Simulation summary

LaGa2 (P6/mmm), +1.5% biaxial strain in the (0001) plane by DFT-PBEsol → density of states within about 0.2 eV of the Fermi level 0.578 states/eV per atom, mean Fermi velocity 4.488 10⁵ m/s, energy relative to the unstrained cell 5.580 meV/atom, mean in-plane stress, positive in tension 2.527 GPa